An O atom (bonded to 2 Ga and 1 Zn; 2.82 Å from the defect) at an O vacancy holding one H (charge +1; as H on metal; the missing O was bonded to 2 Ga and 1 Zn; nearest metals Ga at 1.7 Å, Ga at 1.9 Å, Zn at 2.3 Å, Ga at 3.6 Å and In at 3.8 Å) in low-density a-InGaZnO4 (ρ = 4.75 g/cm³) was studied in DFT-r2SCAN (remark: such values missed their lab check; a learned potential made the glass), where its quadrupole coupling C_Q of ¹⁷O equals 5.52 MHz and its field-gradient asymmetry η equals 0.32.